grain boundary diffusion of Cl along the Σ5 (210)[001] symmetric tilt grain boundary in fcc Au; RPBE (remark: the same calculation in r2SCAN missed its lab check); energy of the substitutional Cl above the most stable state of Cl there: 0.04 eV; energy of the pair of substitutional Cl and a vacancy on Au sites above the most stable state of Cl there: 0.00 eV; energy of the Cl interstitial or interstitialcy above the most stable state of Cl there: 0.26 eV